DFT results

Task: estimate the BEEF-vdW result for a Cu substitutional on Ni (Cu_Ni) in orthorhombic Zr₃Ni in Cmcm (substituted fraction x = 1/6) (remark: doubtful: it includes the strain energy of another functional's geometry).
Answer: substitution energy E_sub 0.80 eV